Nb3Mo in Fm-3m by HLE17 => density of states within about 0.4 eV of the Fermi energy 1.141 states/eV per atom
WIr$_{3}$ in Pm$\bar{3}$m, #221, neutral antisite iridium on the tungsten sublattice (Ir$_{\mathrm{W}}$), calculated in a cell of 32 atoms by v2-sregTM => density of states within about 0.4 eV of the Fermi energy 0.726 states/eV per atom
WCr$_{3}$ in Fm$\bar{3}$m, #225, neutral antisite tungsten on the chromium sublattice (W$_{\mathrm{Cr}}$) (next to 8 Cr), calculated in a cell of 32 atoms by BEEF-vdW (remark: doubtful) => density of states within about 0.4 eV of the Fermi energy 0.723 states/eV per atom, total spin magnetic moment of the cell 1.51 μ_B
Ga$_{4}$NP$_{2}$Sb in Pmm2, #25 by HSE06 hybrid DFT => density of states within about 0.4 eV of the Fermi energy 0.070 states/eV per atom
HfZrPd$_{4}$In$_{2}$ in P$\bar{6}$m2, #187 by DFT-LDA => density of states within about 0.4 eV of the Fermi energy 0.612 states/eV per atom
SrPd$_{2}$Bi$_{2}$ in P$\bar{1}$, #2 by vdW-DF-cx => density of states within about 0.4 eV of the Fermi energy 0.479 states/eV per atom
AuTlSb in Pna2$_{1}$, #33 by N12 => density of states within about 0.4 eV of the Fermi energy 0.324 states/eV per atom
Zr$_{6}$C$_{5}$ in C2/m, #12, neutral boron at an interstitial site (B$_{\mathrm{i}}$), calculated in a cell of 33 atoms by DFT-LDA => density of states within about 0.4 eV of the Fermi energy 0.291 states/eV per atom
ScIrAu$_{2}$ in P4/mmm, #123, lanthanum atom occupying a scandium lattice site (La$_{\mathrm{Sc}}$), on 1 of 8 sublattice sites by DFT (PBEsol) => density of states within about 0.4 eV of the Fermi energy 0.191 states/eV per atom
Ca$_{2}$Ir$_{3}$AuGe$_{4}$ in P$\bar{4}$m2, #115 by HSE06 hybrid DFT => density of states within about 0.4 eV of the Fermi energy 0.455 states/eV per atom
PdTl$_{2}$ in I4/mcm, #140 by r²SCAN+SOC => density of states within about 0.4 eV of the Fermi energy 0.406 states/eV per atom
zircon-type praseodymium chromate(V) by DFT (PBEsol) => density of states within about 0.4 eV of the Fermi energy 1.287 states/eV per atom, spin polarization P close to the Fermi level 98.22 %, max. atomic spin moment m$_{s}$ 1.744 μ_B
Nb$_{5}$SiAs$_{2}$ in C2/c, #15, neutral antisite niobium on the arsenic sublattice (Nb$_{\mathrm{As}}$), calculated in a cell of 32 atoms by r2SCAN meta-GGA => density of states within about 0.4 eV of the Fermi energy 0.531 states/eV per atom
V$_{4}$C$_{2}$Si in Cmcm, #63 by r²SCAN+D3(BJ) => density of states within about 0.4 eV of the Fermi energy 0.548 states/eV per atom
CaRh$_{2}$GaSi in P4/nmm, #129 by DFT (PBEsol) (remark: doubtful: it relaxed to a cell whose proportions differ from the given one's by over 8%) => density of states within about 0.4 eV of the Fermi energy 0.383 states/eV per atom
ThRh$_{2}$B$_{2}$C in I4/mmm, #139, nitrogen atom occupying a boron lattice site (N$_{\mathrm{B}}$), on 1 of 10 sublattice sites by DFT (PBEsol) => density of states within about 0.4 eV of the Fermi energy 0.263 states/eV per atom
SrZn2InGa in I4mm, neutral Zn vacancy, 25-atom cell by HISS => density of states within about 0.4 eV of the Fermi energy 0.335 states/eV per atom
infinite-layer SrCuO$_{2}$ in P4/mmm, #123, fluorine atom occupying an oxygen lattice site (F$_{\mathrm{O}}$), on 1 of 16 sublattice sites by HSE06 hybrid DFT => density of states within about 0.4 eV of the Fermi energy 0.127 states/eV per atom
WMoIrRh in Pmmm, neutral W vacancy, 32-atom cell by HSE06 hybrid DFT => density of states within about 0.4 eV of the Fermi energy 0.500 states/eV per atom
ZrTi$_{2}$N$_{4}$ in Cmcm, #63 by HSE06 hybrid DFT => density of states within about 0.4 eV of the Fermi energy 0.031 states/eV per atom
Ti$_{4}$CuBi$_{2}$ in C2/c, #15, neutral antisite titanium on the bismuth sublattice (Ti$_{\mathrm{Bi}}$), calculated in a cell of 28 atoms by SOGGA => density of states within about 0.4 eV of the Fermi energy 1.294 states/eV per atom
Nb$_{2}$W$_{2}$Mo$_{3}$C$_{7}$ in P3m1, #156, phosphorus atom occupying a carbon lattice site (P$_{\mathrm{C}}$) (site 1 of 7), 4.76% P-doped by SCAN+rVV10 => density of states within about 0.4 eV of the Fermi energy 0.331 states/eV per atom
W2V2S5Te3 in Pm by SCAN+rVV10 => density of states within about 0.4 eV of the Fermi energy 0.494 states/eV per atom
La2CoPt3Ge4 in C222, Pd substituting for Pt (4-fold site), 1 in 9 by DFT (PBEsol) => density of states within about 0.4 eV of the Fermi energy 0.558 states/eV per atom, spin polarization P close to the Fermi level -3.96 %, total spin magnetic moment of the cell 3.646 μ_B, max. atomic spin moment m$_{s}$ 1.075 μ_B